1. Sc2GeS4 (Pnma), (001) face, Ge-terminated, with S and S beneath: r2SCAN tensile surface stress averaged over directions 0.3 N/m
2. Mn3Co (I4/mmm), (001) face, Mn-terminated, with Co beneath: r2SCAN work function 3.55 eV
3. HfCoP (Pnma), (001) surface, ending in Co over P: r2SCAN tensile surface stress averaged over directions 1.6 N/m
4. K3Na2SnP3 (Cmce), K vacancy, site 16g at 0.17 0.23 0.82: r2SCAN+rVV10 with HSE06 band edges (remark: further charges may be stable) emission width at 300 K (electron capture at charge 0) 0.32 eV